CuAlTe2 (I-42d) | PBE | lowest optical phonon at the zone centre (negative if imaginary): 57.16 cm⁻¹
TiSiO4 (I-4m2, tetragonal) | rigid-ion Morse (force field) | lowest optical phonon at the zone centre (negative if imaginary): 249.5 cm⁻¹